DFT results

At the r2SCAN level, MnCoIrSi (P4/nmm) shows a heat of formation of -0.6 eV per atom. According to r²SCAN+rVV10, Cu2SeO6 (P-1) has a cell volume per atom of 13 Å³ per atom. According to PBEsol+DMFT at 600 K with a fixed double counting, paramagnetic, monoclinic NdFeC2 (Cc, No. 9) (double counting: fixed, kelvin: 600) (remark: 4f levels left out; 4f moments left out) has an Eg (DMFT, paramagnetic) of 0.0 eV, a DMFT mass renormalization of 2.10, a Sommerfeld constant per formula unit calculated within DMFT of 10.9 mJ/(mol K²), a maximum persistent local magnetic moment along one axis in the paramagnetic state (DMFT) of 0.80 Bohr magnetons and a largest DMFT instantaneous on-site magnetic moment (z component) of 1.92 Bohr magnetons. At the r²SCAN+rVV10 level, trigonal SnSe3 (P-3m1, No. 164) shows a heat of formation of -0.3 eV per atom. At the r2SCAN level, cubic Ac2Ni3O9 (I23, No. 197) shows a heat of formation of -1.9 eV per atom. At the r²SCAN+U level, tetragonal Fe16Ti7O32 (P-4, No. 81) shows a heat of formation of -2.2 eV per atom. According to r2SCAN, Al2Hf3N5 (P3m1) (remark: the magnetic order is undecided) has a magnetization M of 0.0 μB per atom. According to r²SCAN+U, trigonal Mg5Mo2O8 (P-3, No. 147) has a mass per unit volume of 4.78 g/cc and an energy above the lowest-energy combination of other phases of 17 meV atom⁻¹. At the the relaxation of a second structure type (r²SCAN) level, antifluorite Rb2O shows a change in DFT band gap on going to the rutile structure of -1.33 eV and a relative change in volume on going to the rutile phase of 17.9 %. According to r2SCAN, tetragonal Sc2HfSi (P42/n, No. 86) has a theoretical electronic band gap of 0.0 eV. At the PBEsol+DMFT at 600 K with a fixed double counting, paramagnetic level, monoclinic VMo2 (C2/m, No. 12) shows an Eg (DMFT, paramagnetic) of 0.0 eV, a DMFT mass renormalization of 1.10, a Sommerfeld constant per formula unit calculated within DMFT of 4.4 mJ/(mol K²), a largest DMFT instantaneous on-site magnetic moment (z component) of 1.83 Bohr magnetons and a maximum persistent local magnetic moment along one axis in the paramagnetic state (DMFT) of 0.10 Bohr magnetons. According to r2SCAN, the (100) surface of Ba3WO6 (Fm-3m) (remark: perhaps lowered by a distortion) has a surface formation energy of 0.5 J m⁻². At the r²SCAN+rVV10 level, Co5Al2Te3 (P4/nmm) shows a cell volume per atom of 18 Å³ per atom. According to r2SCAN, hexagonal Nb7Fe6B8 (P6/m, No. 175) has a bulk modulus B of 233 GPa. At the r2SCAN level, trigonal Mg9CoPd2Au6 (P-31m, No. 162) shows a magnetization M of 0.1 μB per atom. At the r²SCAN+rVV10 level, monoclinic CuTaWO7 (Cc, No. 9) shows a cell volume per atom of 11 Å³ per atom.